Q: What does r2SCAN+rVV10 give for Sn0.58Ga0.22Al0.2O1.79 glass (remark: a learned potential made the glass)?
A: The k_min(300 K) in the Cahill-Pohl model is 1.1 W/mK, the high-temperature k_min from the Cahill model is 1.2 W/mK, the longitudinal acoustic (LA) sound velocity vLA is 5.65 km s⁻¹ and the transverse acoustic velocity is 2.98 km s⁻¹.